| formula | space group | functional | mean electronic relative permittivity | long-wavelength refractive index (mean over directions) |
|---|---|---|---|---|
| LiH3Si2O6 | Fdd2, orthorhombic | AK13 | 2.230 | 1.493 |